Computed values

Cu diffusion by exchange with a vacancy in hafnium carbide (No. 225) (on Hf's site, paired with a vacancy of Hf) was studied in r2SCAN (remark: this method missed its lab check; a lower path may be missing), where its extrinsic diffusion activation energy (fixed vacancy concentration) equals 2.07 eV.

Within r2SCAN+rVV10, Zr(NEtMe)4 adsorbed on Mo(110), with half a layer of O in threefold hollows (2×1) (coverage 0.55 per nm², intact) (remark: not checked against measurements; at best metastable, as a reacted form is lower in r2SCAN+rVV10) is found to have an adsorption energy, negative when adsorption is favourable of -2.49 eV.

Within RPBE on rescaled rev-vdW-DF2 geometries, I_Nb in NbSi2(10-12) (Si-terminated, site depth 0.7 Å) (I relaxes off the site) (remark: the same calculation in rev-vdW-DF2 missed its lab check on pure metals; a host atom moved far off its site; reference state: a host atom moved far off its site) is found to have a solute segregation energy (zero at the corresponding site 4.1 Å deep, negative where this site is more stable) of -5.61 eV.

Within PBEsol on HSE06 geometries, a substitutional As impurity at the Al site (As_Al) in corundum (alumina) (charge -3, spin 1/2, about C1 symmetry, nucleus: O with 4 Al at 1.83 to 2.00 Å, 2.89 Å from the atom with the most spin) (remark: this charge is never the stable one) is found to have a ¹⁷O isotropic hyperfine coupling constant of -69.9 MHz, an anisotropic part b of the ¹⁷O hyperfine interaction (A∥ = a_iso + 2b) of -5.98 MHz, a ¹⁷O nuclear quadrupole coupling e²Qq/h of 2.05 MHz and a net spin within the atom's Voronoi cell of 0.066 electrons.